Compound & Space group & Case & Method & Remark & Result \\
\hline
tetragonal Ti8FeCu3 & #123 & (106)-oriented surface & RPBE & - & adsorption energy of H by RPBE -1.08 eV \\
orthorhombic MgCd2Se3 & #44 & (010)-oriented surface & RPBE & relaxed again to a volume 8% larger than its try's & adsorption energy of H by RPBE 1.43 eV \\
Sr3V2O8 & R-3m & (01-15) surface & RPBE & - & adsorption energy of H by RPBE 0.60 eV \\
Pd6Al & R-3m & - & RPBE & - & adsorption energy of H by RPBE -0.25 eV \\
orthorhombic Nb3GeC & #63 & (130)-oriented surface & RPBE & - & adsorption energy of H by RPBE -0.91 eV \\
monoclinic ZrMoSb4 & #8 & (20-1)-oriented surface & RPBE & - & adsorption energy of H by RPBE -0.063 eV; adsorption energy of CO by RPBE -1.01 eV; adsorption energy of H less that of CO by RPBE 0.95 eV \\
hexagonal Pr2Mn3Cu9As7 & #174 & (10-10)-oriented surface, slab: large & RPBE & - & adsorption energy of H by RPBE -0.51 eV; adsorption energy of S by RPBE -1.96 eV; adsorption energy of H less that of S by RPBE 1.45 eV \\
tetragonal W2OsAl2 & #139 & (001)-oriented surface, slab: large & RPBE & - & adsorption energy of H by RPBE -0.76 eV; adsorption energy of OH by RPBE -1.658 eV; adsorption energy of H less that of OH by RPBE 0.90 eV \\
orthorhombic TiW3 & #71 & - & RPBE & −1.04 eV on another face & adsorption energy of H by RPBE -0.75 eV \\
rhombohedral HfZr3N4 & #166 & (01-18)-oriented surface, slab: large & RPBE & - & adsorption energy of H by RPBE -0.34 eV \\
monoclinic Sr3Zn2Bi4 & #12 & - & RPBE & +0.29 eV on another face & adsorption energy of H by RPBE -0.15 eV \\
W2B & I4/mcm & (001) surface & RPBE & - & adsorption energy of H by RPBE -0.71 eV; adsorption energy of OH by RPBE -1.095 eV; adsorption energy of H less that of OH by RPBE 0.38 eV \\
tetragonal Nb5GaSi2 & #140 & (213)-oriented surface & RPBE & - & adsorption energy of H by RPBE -1.09 eV \\
B1 HfN & - & (100)-oriented surface, slab: large & RPBE & - & adsorption energy of H by RPBE -0.414 eV \\
beta-Ta3Ge & - & (110)-oriented surface & RPBE & - & adsorption energy of H by RPBE -0.77 eV; adsorption energy of N by RPBE -1.53 eV; adsorption energy of H less that of N by RPBE 0.76 eV \\
Heusler LiAg2Sn & - & (110)-oriented surface, slab: large & RPBE & - & adsorption energy of H by RPBE 0.13 eV; adsorption energy of Cl by RPBE -1.20 eV; adsorption energy of H less that of Cl by RPBE 1.33 eV \\